First-principles data

Task: estimate the SevenNet-l3i5+D3(BJ) (machine-learned potential) result for Sr4CdS5 (I4/mmm, No. 139).
Answer: minimum optical phonon frequency ω_min at the Γ point (imaginary modes negative) -78.89 cm-1